Computed values

Crystal	Space group	Case	Method	Computed min. direct gap [eV]	experiment
3C-SiC	F-43m, #216	-1% [110] uniaxial strain	HSE06 hybrid DFT	5.651	unstrained SiC (cubic, F-43m): smallest direct gap 6.0 eV (300 K)